Simulation summary

Compound  Symmetry  Method  Result
orthorhombic IrCu3Zn4  Pmma  DFT (r2SCAN)  absorption cross section per particle volume (C_abs/V) for a small sphere immersed in water, 400 to 700 nm 22 μm²/μm³; absorption cross section per particle volume (C_abs/V) for a small sphere immersed in water, 700 to 1350 nm 3.5 μm²/μm³
orthorhombic CuMnSbS4  Imma  DFT (r2SCAN)  electric field gradient Vzz at Cu -0.43 ×10²¹ V/m²; electric field gradient asymmetry η at the copper nucleus 0.92; Cu quadrupolar coupling magnitude 2.29 MHz; highest pure quadrupole resonance frequency of copper 1.30 MHz; electric field gradient Vzz at Mn 0.50 ×10²¹ V/m²; electric field gradient asymmetry η at the manganese nucleus 0.59
tetragonal YNi2Al5  I4/mmm  DFT (r2SCAN)  mean atomic volume 16 A^3/atom
monoclinic K4CdZnGe2  C2/m  DFT (r2SCAN)  energy spacing of the two uppermost valence bands 0.66 eV
Sr2Pb3  P4/mbm  DFT (r2SCAN)  Sr-4d N(EF) per eV per Sr atom 0.33; Pb-6s N(EF) per eV per Pb atom 0.057; Pb-6p N(EF) per eV per Pb atom 0.53
rhombohedral Y2Ni3Rh  R-3m  DFT (r2SCAN)  formation energy from the elements -0.5 eV/atom
orthorhombic C10H10Cl6N2Pt  Ibam  r2SCAN+rVV10  computed minimum direct band gap with spin-orbit coupling 1.83 eV
tetragonal NiPtSbO6  P4_2nm  r2SCAN+U  electric field gradient Vzz at Ni 0.12 ×10²¹ V/m²; electric field gradient asymmetry η at the nickel nucleus 0.97; Ni quadrupolar coupling magnitude 0.465 MHz; highest pure quadrupole resonance frequency of nickel 0.267 MHz; electric field gradient Vzz at Sb 5.58 ×10²¹ V/m²; electric field gradient asymmetry η at the antimony nucleus 0.37
tetragonal Ca2Zn3Ga5  P-4m2  DFT (r2SCAN)  intensity reflection coefficient at 450 nm 59 %; intensity reflection coefficient at 550 nm 60 %; intensity reflection coefficient at 633 nm 63 %; intensity reflection coefficient at 650 nm 62 %
rhombohedral Pr3Mn2Sb3O14  R-3m  r2SCAN+U  ab-plane effective electron mass 0.40 m_e; me*[001] 0.45 m_e
SnGeAsP  P3m1  r2SCAN+rVV10  mean atoms-in-molecules (AIM) basin volume for Sn 23.7 Å³; mean atoms-in-molecules (AIM) basin volume for Ge 19.3 Å³; mean atoms-in-molecules (AIM) basin volume for As 25.5 Å³; mean atoms-in-molecules (AIM) basin volume for P 26.5 Å³
rhombohedral CaNi2Cu  R-3m  DFT (r2SCAN)  formation energy from the elements -0.1 eV/atom